Computed values

| formula | symmetry | system | functional | remark | result |
|---|---|---|---|---|---|
| theta-Al₂O₃ | - | point defect Hf_Al, charge 0, spin 1/2, on the Al site with 6 O at a mean 1.93 Å, about Cs symmetry, nucleus: O with 3 Al at 1.80 to 1.99 Å and 1 Hf at 2.25 Å, 2.25 Å from the atom with the most spin, mean of 2 alike | DD-PBE0 on HSE06 geometries | - | ¹⁷O isotropic hyperfine coupling constant -11.9 MHz; ¹⁷O anisotropic HFCC A_aniso (A∥ = A_iso + 2A_aniso) -1.22 MHz; ¹⁷O quadrupole coupling constant 1.38 MHz; Voronoi spin population of the atom 0.018 electrons |
| 4H-SiC | - | C-on-Si antisite defect complexed with vanadium substituting for Si, 4H polytype, charge -1, spin 1, on the quasi-cubic site of Si and the quasi-cubic site of Si, about C1 symmetry, nucleus: Si with 4 C at 1.85 to 1.91 Å, 3.17 Å from the atom with the most spin | DD-PBE0 on HSE06 geometries | - | Voronoi spin population of the atom 0.009 electrons |
| cubic GaP | - | point defect Ag_Ga | hybrid DFT (HSE06) | this charge state isn't settled | Ag–P nearest-neighbour bond length for charge +1 2.41 Å; off-center displacement of Ag (charge state +1) 0.04 Å; Ag–P nearest-neighbour bond length for charge 0 2.41 Å; off-center displacement of Ag (charge state 0) 0.06 Å; Ag–P nearest-neighbour bond length for charge -2 2.39 Å; off-center displacement of Ag (charge state -2) 0.04 Å |
| adlayer of CN on the Al-terminated (110) facet of ZrAl₃ in the D0₂₃ structure | - | surface cell area 1.47 nm² | optB88-vdW//rev-vdW-DF2 | not checked against measurements; the surface itself rearranges; at best metastable in rev-vdW-DF2; lies above a mixture of thinner and denser layers in rev-vdW-DF2 | adsorbate formation energy, averaged over all adsorbates at 5.4/nm², with respect to CH₄(g), NH₃(g) and H₂(g) 1.92 eV |
| CuAl2 | I4/mcm | free-standing 0.8 nm thick (100) film, 8 atomic layers, both faces Al-terminated and cut 1.09 Å above the next Al layer, with 3.5 H atoms/nm² adsorbed in an ordered layer on the top face, 300 K, current along [010] | DFT (r2SCAN) | not checked against measurements | width-normalized ballistic conductance 7.49 G₀/nm; ballistic conductance per unit cross-sectional area 0.726 ×10¹⁵ S/m²; (G_bal/A)/(G_bal/A)_bulk 0.782; σ/σ_bulk (same constant τ) 0.604; G_bal/G_bal,clean along the same crystal direction 0.969 |
| GeSe₂ in non-crystalline form | - | reaction Se-Se + HCl → Se-Cl + H-Se of one molecule with one Se-Se bond, at one 2.44 Å bond picked as typical, with the attacked Se bonded to 1 Ge and 1 Se, and the leaving Se to 1 Ge and 1 Se at an angle of 93° to the bond, at the transition state | r2SCAN+rVV10 | a learned potential made the glass; other bonds change too; the gap nearly closes, so one determinant may be unreliable | imag. freq. (rest of host fixed) 177 1/cm; d(Se_attacked–Se_leaving) 3.44 Å; Se···Cl separation of the attacked centre and the guest molecule's Cl 3.13 Å; Cl–H distance (Cl from the molecule, H the transferred atom) 1.58 Å; d(Se_leaving–H_transferred) 1.70 Å |
| interstitial Cl in amorphous In-Ga-Zn-O with an In:Ga:Zn atomic ratio of 1:2:1 | - | mean value over the sites | HISS + transition-state theory with r2SCAN prefactors | a learned potential made the glass; not checked against measurements; a lower hop is often missed; one hop doesn't show how mobile it is | log10 of the lowest-barrier Cl jump rate, s⁻¹, charge state -1, T = 100 °C -5.9; log10 of the lowest-barrier Cl jump rate, s⁻¹, charge state -1, T = 250 °C -0.5; log10 of the lowest-barrier Cl jump rate, s⁻¹, charge state -1, T = 400 °C 2.4 |
| GaN(101̄0) with NH₂ and H coadsorbed one per site on all first-layer Ga and N atoms respectively | - | band of the twist of NH2 bonded to Ga and Hf (mixed with the rock of NH2 bonded to Ga; one mode per cell) at the reacting site after the step N-H* + HfCl4 → N-HfCl3* + HCl, cell area 1.0 nm² | rev-vdW-DF2 | the product may have lower forms | ω_harm 904 1/cm |
| rutile SnO₂ | - | point defect Cr_Sn, charge -1, spin 3/2, about D2h symmetry, nucleus: Sn with 6 O at 2.03 to 2.09 Å, 3.68 Å from the atom with the most spin, mean of 4 alike | r2SCAN on HSE06 geometries | - | Voronoi spin population of the atom 0.002 electrons |
| nitrogen vacancy near the a-Al₂O₃/a-Si₃N₄ interface | - | site in the amorphous Si₃N₄ film, 3.1 Å off interface 2, CN = 3 (Si) | hybrid DFT (HSE06) | one site in one model; a metastable level; this method missed its lab check | ε(0/-1) − E_VBM, a-Si₃N₄ 2.26 eV; E_CBM(a-Si₃N₄) − ε(0/-1) 2.18 eV; ε(0/-1) − E_VBM, a-Al₂O₃ 4.39 eV; E_CBM(a-Al₂O₃) − ε(0/-1) 1.04 eV |
| otherwise clean Si0.5Ge0.5(001)-2×1, strained to the lattice of Si (−2.0%) | - | reaction OH* → O* + H* (decomposition of an adsorbed fragment; the group's H moves to a surface Si atom that is two bonds from its site, and its O atom bonds to a surface Ge atom that is bonded to its site) at the two atoms of one dimer (Si-OH and Si-H), 2.36 nm² cell | r2SCAN+rVV10 | not checked against measurements; one random arrangement of the alloy | E_rxn 0.36 eV; reaction energy into the product at the optimal site identified -0.73 eV |
| amorphous In-Ga-Zn oxide (In:Ga:Zn = 2:3:1) | - | Ga atom (bonded to 4 O; 3.25 Å from the defect) at an O vacancy with one H 3.0 Å away (charge -1; as H on metal; the missing O was bonded to 2 Ga and 1 Zn; the metals nearest to the vacant site are Zn at 1.8 Å, In at 2.0 Å, In at 2.5 Å, Ga at 3.3 Å and Ga at 3.5 Å) | DFT (r2SCAN) | not checked against measurements; a learned potential made the glass; metals trap two of the electrons, and in HSE06 such forms are almost never as stable as charge +1; includes a lasting rearrangement of the glass; without the cell's charged background, about 0.2 eV higher per unit of positive charge; with the core hole its sign may differ | initial-state Ga 1s binding energy relative to the average for gallium in the defect-free film 0.46 eV; initial-state contribution to the Ga 1s binding energy shift, referenced to the same atom with no defect present -0.07 eV |
| Si₂CN₄ | Aea2 | point defect Crᵢ | hybrid DFT (HSE06) | a lower state may be missing; less sure for a partly filled d or f shell; the host's gap may be too narrow; this method missed its lab check | trap level Et − Ev (2+/+) 2.47 eV; trap depth Ec − Et (2+/+) 3.31 eV; trap level Et − Ev (+/0) 3.34 eV; trap depth Ec − Et (+/0) 2.45 eV |
| a-InGaZnO₄ (cooling rate 3 K/ps) | - | In atom (with a share of the trapped electrons; neighbours O at 2.06, 2.21, 2.41 and 2.42 Å; nearest metal In at 2.85 Å; 2.13 Å from the defect) at an O vacancy with one H 2.1 Å away (charge -1; as H on metal; the missing O was bonded to 2 In, 1 Ga and 1 Zn; the metals nearest to the vacant site are In at 1.3 Å, In at 2.1 Å, Ga at 2.3 Å, Zn at 2.7 Å and Ga at 3.4 Å) | r2SCAN ΔSCF | not checked against measurements; a learned potential made the glass; metals trap two of the electrons, and in HSE06 such forms are almost never as stable as charge +1; without the cell's charged background, about 0.2 eV higher per unit of positive charge | indium 3d core-level binding energy minus its mean value in the film without defects -0.30 eV |
| ScCp2Cl adsorbed on Al/Sc-terminated Al3Sc(111) precovered with 10.3 Sc per nm² | - | surface cell area 2.03 nm² | optB88-vdW//rev-vdW-DF2 | the same calculation in rev-vdW-DF2 missed its lab check on clean surfaces; the program warned about an electronic state; an adsorbed state may be short-lived; it may split as it lands | binding energy to the surface (negative if bound) -3.41 eV |
| a-HfO₂ with 6.7 OH per nm², modified by swapping OH for Br at 0.8 per nm² | - | recoil ejection of Br from the surface, 5.808 eV primary knock-on atom Br in the topmost position, 1 Br–Hf bond to the slab, directed along the normal toward vacuum, 1.19 nm² cell, 0 K, one simulation | r2SCAN molecular dynamics | a learned potential made the glass | bromine height increase Δh at 14.8 fs 0.54 Å; bromine height increase Δh at 28.3 fs 1.01 Å; bromine height increase Δh at 44.8 fs 1.54 Å; bromine height increase Δh at 61.3 fs 2.02 Å; bromine height increase Δh at 79.3 fs 2.51 Å |